rSCAN gives wurtzite ZnS [#186] (initialized in the wurtzite phase) (remark: doubtful: it includes the strain energy of another functional's geometry) an energy relative to the P63mc (form 1) phase of 2.17 meV per atom.

PBE gives 21R-SiC [R3m] an energy relative to the P63mc (form 1) phase of 0.00 meV per atom.

r2SCAN+D3(BJ) gives HgS [#186] (relaxed from P63mc polymorph 2) an energy relative to the P63mc (form 1) phase of 0.21 meV per atom.